DFT (PBEsol) gives rhombohedral Mg2RuGa3 [R-3m, rhombohedral] (remark: without LO-TO splitting) a highest Γ-point phonon frequency of 316 cm⁻¹. rigid-ion Morse (force field) gives monoclinic Sr2SiO4 (strontium orthosilicate) [P21/m, monoclinic] (remark: without LO-TO splitting) a highest Γ-point phonon frequency of 882 cm⁻¹. DFT (r2SCAN) predicts that monoclinic Na2LaScSeS3 [Pm, monoclinic] (on the lattice of Na2YScSeS3) (remark: without LO-TO splitting) has a highest Γ-point phonon frequency of 305 cm⁻¹. DFT (PBEsol) gives tetragonal W3MoSi8 [P4/mmm, tetragonal] (remark: without LO-TO splitting) a highest Γ-point phonon frequency of 448 cm⁻¹.